Calculations on a surface Hf atom (bonded to 6 O, and to F of the adsorbate; 1.9 Å below the adsorbate-free surface's top heavy atom) beside intact adsorbed SF6 on HfO2(-111) (monoclinic, hydroxylated, 2.3 terminal OH nm⁻² + 2.3 bridging OH nm⁻²) (at a coverage of 0.76/nm²) with PBEsol ΔSCF on r2SCAN+rVV10 geometries (remark: its lab check passed, but had no case like this; its calibration, in a metal, may not carry over; less sure for a transition metal in a compound) yield a BE(Hf 4f7/2) relative to E_vac of the surface prior to adsorption (single-line experimental calibration) of 20.90 eV.